DFT results

otherwise Cl-terminated Si(001)-(2×1), reaction Cl* + H* → HCl(g) (recombinative desorption) at the two atoms of one dimer (Si-Cl and Si-H), slab model with a 2.36 nm² lateral cell by transition-state theory on RPBE//r2SCAN+rVV10 (remark: r2SCAN+rVV10 missed its lab check on barriers; the products lie above the transition state; the saddle may be that of another motion) -> common logarithm of the reaction rate constant over the barrier (s⁻¹) at T = 400 °C -3.6, common logarithm of the reaction rate constant over the barrier (s⁻¹) at T = 600 °C 0.5, common logarithm of the reaction rate constant over the barrier (s⁻¹) at T = 800 °C 3.1, common logarithm of the reaction rate constant over the barrier (s⁻¹) at T = 1000 °C 4.8